Computed values

- AuBa<sub>2</sub>Se (Pmmn, No. 59): DFT-HSE06 computed band gap 0.00 eV
- GeNi<sub>6</sub>Zn<sub>2</sub> (P-62m, No. 189), (10-10)-oriented surface, 5.9 Å slab: PBEsol+DMFT computed band gap 0.00 eV
- F<sub>2</sub>MgZn (R-3m, No. 166): DFT-HSE06 computed band gap 0.00 eV
- Ag<sub>2</sub>Na<sub>2</sub>Se<sub>4</sub>Th (C2/m, No. 12), (001)-oriented surface, 6.9 Å slab: DFT-HSE06 computed band gap 2.12 eV